Crystal & Symmetry & Theory & Color coordinate L* & CIELAB a* & b* (CIELAB color) & CIELAB chroma C* \\
\hline
LiDyGe & P$\bar{6}$2m, #189 & DFT (r2SCAN) & 76 & 1 & -3 & 3 \\